crystal, space group, system, method, remark, result
HfTiMoCo, F-43m, "neutral Mo-on-Hf antisite, 32-atom cell, from the pure elements", HSE06, doubtful: it includes the strain energy of another functional's geometry, ΔEf 0.15 eV
YPt2Zn, "P4/mmm, tetragonal", "neutral vacant yttrium site (Va_Y), 32 atoms/cell", HISS, -, density of states N(E) averaged over approximately EF ± 0.4 eV 0.239 states/eV per atom
Zr2ZnIn, "P4/mmm, tetragonal", "(110) surface, 4.3 Å thin film", PBEsol, -, work function Φ 3.75 eV
Ti5O2, "C2/c, monoclinic", "(001) surface, 10.7 Å thin film", HSE06, -, work function Φ 2.92 eV